Calculated properties

At the DFT (PBEsol) level, LiGaTiGeO6 (R3) shows a shear modulus of 80 GPa and a Young's modulus of 207 GPa. At the DFT (r2SCAN) level, AlSi4C4N (R3m) shows a shear modulus of 181 GPa and a Young's modulus of 428 GPa. According to DFT (r2SCAN), SrAg6Al4Ge2O12 (C2/m) has a shear modulus of 62 GPa. According to DFT (r2SCAN), YIn4O6 (I4/mmm) has a shear modulus of 36 GPa and a Young's modulus of 98 GPa. According to DFT (r2SCAN), Be3SiAs2Se2 (P-4m2) has a shear modulus of 60 GPa and a Young's modulus of 144 GPa. According to DFT (r2SCAN), vanadium iridium silicide (V6IrSi) (P-4m2) has a shear modulus of 117 GPa and a Young's modulus of 301 GPa. At the r2SCAN+rVV10 level, HP-bismuth trioxide shows a shear modulus of 38 GPa and a Young's modulus of 91 GPa. Experiment gives Bi2O3 (β (tetragonal)) a Young's modulus of 90 GPa (490 nm film on fused quartz, (021) oriented, nanoindentation). At the DFT (r2SCAN) level, Mg7Ga3 intermetallic (P63mc) shows a shear modulus of 17 GPa and a Young's modulus of 46 GPa. According to r2SCAN+rVV10, SrCN2 (Pnnm) has a shear modulus of 21.6 GPa and a Young's modulus of 58 GPa. At the DFT (r2SCAN) level, scandium hafnium carbide (ScHf3C4) (R-3m) shows a shear modulus of 156 GPa and a Young's modulus of 378 GPa. At the DFT (r2SCAN) level, lithium magnesium germanate (Pmn21) shows a shear modulus of 47 GPa and a Young's modulus of 120 GPa. At the DFT (r2SCAN) level, ordered NiHg0.5Cd0.5 (Fdd2) shows a shear modulus of 32 GPa and a Young's modulus of 88 GPa.